According to r2SCAN+rVV10, La₂ThSe₅ (space group #62) has a volume of 27 Å³/atom.